r²SCAN+rVV10 gives EuK₆I₈ (Fm3̄m) an electric field gradient Vzz at K of 0.32 ×10²¹ V/m², a (Vxx − Vyy)/Vzz at the K site of 0.61, an absolute value of eQV_zz/h at the potassium nucleus of 0.468 MHz, a highest ν_NQR(K) of 0.248 MHz and an electric field gradient Vzz at Eu of 0.00 ×10²¹ V/m².
r2SCAN meta-GGA gives GaRu₃Ti₄ (P4/mmm) an electric field gradient Vzz at Ga of -1.49 ×10²¹ V/m², a (Vxx − Vyy)/Vzz at the Ga site of 0.00, an absolute value of eQV_zz/h at the gallium nucleus of 6.14 MHz and a highest ν_NQR(Ga) of 3.07 MHz.
r²SCAN+U predicts that BaNiFeF7 (Cc) has an electric field gradient Vzz at Ba of -6.95 ×10²¹ V/m², a (Vxx − Vyy)/Vzz at the Ba site of 0.63, an absolute value of eQV_zz/h at the barium nucleus of 39.7 MHz, a highest ν_NQR(Ba) of 21.1 MHz, an electric field gradient Vzz at Ni of -2.26 ×10²¹ V/m² and a (Vxx − Vyy)/Vzz at the Ni site of 0.14.
r²SCAN+rVV10 predicts that CuEuCeTeSe₂ (Cmcm) has an electric field gradient Vzz at Eu of -8.00 ×10²¹ V/m², a (Vxx − Vyy)/Vzz at the Eu site of 0.02, an absolute value of eQV_zz/h at the europium nucleus of 175 MHz, a highest ν_NQR(Eu) of 52.4 MHz, an electric field gradient Vzz at Cu of 1.22 ×10²¹ V/m² and a (Vxx − Vyy)/Vzz at the Cu site of 0.92.
r²SCAN+rVV10 gives BiSn₂In (I4̄2d) an electric field gradient Vzz at Bi of 1.85 ×10²¹ V/m², a (Vxx − Vyy)/Vzz at the Bi site of 0.00, an absolute value of eQV_zz/h at the bismuth nucleus of 18.8 MHz and a highest ν_NQR(Bi) of 3.14 MHz.
r2SCAN meta-GGA predicts that NbHf₂C₂ (C2/c) has an electric field gradient Vzz at Nb of -8.37 ×10²¹ V/m², a (Vxx − Vyy)/Vzz at the Nb site of 0.66, an absolute value of eQV_zz/h at the niobium nucleus of 64.7 MHz, a highest ν_NQR(Nb) of 10.4 MHz, an electric field gradient Vzz at C of 0.33 ×10²¹ V/m² and a (Vxx − Vyy)/Vzz at the C site of 0.48.
r²SCAN+rVV10 gives ZnY₆Sb₂ (P6̄2m) an electric field gradient Vzz at Zn of -2.40 ×10²¹ V/m², a (Vxx − Vyy)/Vzz at the Zn site of 0.00, an absolute value of eQV_zz/h at the zinc nucleus of 7.07 MHz, a highest ν_NQR(Zn) of 2.12 MHz, an electric field gradient Vzz at Sb of -0.65 ×10²¹ V/m² and a (Vxx − Vyy)/Vzz at the Sb site of 0.00.
r2SCAN meta-GGA gives CuLuSrSeS₂ (Cmcm) an electric field gradient Vzz at Se of -6.10 ×10²¹ V/m², a (Vxx − Vyy)/Vzz at the Se site of 0.23, an electric field gradient Vzz at S of 3.67 ×10²¹ V/m², a (Vxx − Vyy)/Vzz at the S site of 0.31, an absolute value of eQV_zz/h at the sulfur nucleus of 6.16 MHz and a highest ν_NQR(S) of 3.13 MHz.